Crystal, Space group, Case, Functional, Remark, WF [eV], observed
CoRuSi2, -, "slab model of the (001) surface, thickness ≈ 9 Å, Pt substituted for the outermost Ru", MS2, -, 4.82, -
Hg2AsI, R3m, "(11-20) surface, 8.9 Å film", AM05, doubtful, 5.07, -
tetragonal CoNi2Si6, I4/mmm, "(100) surface plane, 7.6 Å thick film", PBE, -, 4.96, -
monoclinic B3Ir2, C2/m, "(100) surface plane, 10.5 Å thick film", PBE, -, 5.31, -
LaPt2Si2, P4/nmm, "(100) surface, 8.6 Å film", PBE, -, 4.00, -
monoclinic Al5In2, C2/m, "(100) surface plane, 8.9 Å thick film", RPBE, -, 3.81, -
TiZrC2, P4/mmm, "(110) surface, 20.5 Å film", r2SCAN+D3(BJ)-ATM, -, 4.06, -
hexagonal ReSTe, P63mc, "2D sheet, 1L", PBE+D3(BJ), doubtful, 3.77, -
NiTeSe, P3m1, "(11-20) surface, 5.6 Å film", r2SCAN, -, 4.83, -
orthorhombic FeNiPt2, Pmmm, "(110) surface plane, 4.3 Å thick film", optB88-vdW, -, 5.17, -
hexagonal AsCV2, P63/mmc, "(11-20) surface plane, 7.7 Å thick film", PBEsol, -, 4.47, -
CrB-type calcium monosilicide, -, "(001) surface plane, 5.8 Å thick film", PBE, -, 3.12, -
WSi2 (tungsten disilicide), -, "slab model of the (0001) surface, with a thickness of about 9 Å", PBE, -, 4.26, -
GaLi2PTe, -, "slab model of the (110) surface, about 10 Å thick, orientation given in the ordered crystal's axes, with silver in place of the outermost lithium", PBE, -, 4.72, -
monoclinic PdSSe, P21/c, "(010) surface plane, 11.5 Å thick film", PBE, -, 4.70, -
hcp Tc, P63/mmc, "(0001) surface, 4.4 Å film", revPBE, -, 4.62, Tc (P63/mmc): work function 4.58 eV (polycrystal)
AuMg3, -, "slab model of the (0001) surface, thickness ≈ 13 Å, In substituted for the outermost Mg", PBEsol, -, 4.22, -
AuCu5, -, "slab model of the (001) surface, ~13 Å slab cut parallel to {111} of the cubic parent structure, with Zn occupying the outermost Cu sites", PBE, -, 4.34, -
monoclinic AsOTa, P21/c, "(010) surface plane, 8.4 Å thick film", r2SCAN, doubtful, 4.60, -
hexagonal CoSe (cobalt(II) selenide), P63/mmc, "(11-20) surface plane, 7.1 Å thick film", PBEsol, -, 4.53, -
beta-tungsten diphosphide, -, "(010) surface plane, 11.1 Å thick film", r2SCAN, -, 4.98, -
AlNi, -, "slab model of the (110) surface, thickness ≈ 10 Å, Sn substituted for the outermost Al", PBE, -, 4.17, -
TiMo3C2N2, P-3m1, "(11-20) surface, 7.1 Å film", LDA, -, 4.19, -
C49-titanium disilicide, -, "(100) surface plane, 7.0 Å thick film", PBE, -, 4.28, TiSi2 (Fddd): work function 3.95 eV